Simulation summary

Tl2PdHgBr6 (space group C2/m) | SevenNet-l3i5 (machine-learned potential) | bulk elastic modulus: 6 GPa